At the r2SCAN+SOC level, Zr2Au4Cd3 (C2/m) shows an electronic DOS in a window of about ±0.2 eV centered on the Fermi energy of 0.408 states/eV per atom.
According to r2SCAN+rVV10, MnP-type rhodium germanide ([010], [001] shear strain component = +1.5%) has an electronic DOS in a window of about ±0.2 eV centered on the Fermi energy of 0.442 states/eV per atom, a ΔE vs. the undeformed cell of 0.892 meV per atom and a shear stress τ of 1.270 GPa.